Formula & Symmetry & Case & Theory & Electronic density of states near the Fermi level (within about 0.2 eV) [states/eV per atom] \\
\hline
TaSnS3Se & P3m1 & - & SCAN+rVV10 & 0.416 \\
NbZr3C4 & Pmmm & - & r2SCAN & 0.215 \\
gray tin (tin) & - & +1.6% axial strain in the [001] direction & HSE03 & 0.017 \\
Ti2SbP & P63/mmc & on the lattice of Zr2SbP & SCAN+rVV10 & 0.478 \\